First-principles data

With WC, we obtain for monoclinic SrMg5Te5Se (Cm) a theoretical band gap E_g of 0.96 eV.
With HSE06, we obtain for the (100) surface of SrPtCuAs2 (P4/nmm) (6.5 Å film) (remark: doubtful: it includes the strain energy of another functional's geometry) a surface energy σ of 0.88 J m⁻².
With r2SCAN, we obtain for the (001) surface of Sc2Te3 (Fddd) (12.2 Å film) a theoretical band gap E_g of 0.93 eV.
Calculations on monoclinic Pb3SSe2 (C2/c) with SevenNet-l3i5 (machine-learned potential) yield a bulk elastic modulus of 48 GPa.